When Rb2WF6 (#164) is calculated with r2SCAN+U, the CBM effective mass is 12.00 mₑ.